| Crystal | System | Functional | Remark | E$_{form}$,min + E$_{mig}$ (long-range), charge +2 [eV] |
|---|---|---|---|---|
| a-InGaZnO$_4$ containing one V_O (cooling rate = 3 K/ps) | averaged over samples, Fermi level at E$_C$, chemical potential from ½O$_2$ | HSE06 hybrid DFT | a learned potential made the glass; not checked against measurements | 3.79 |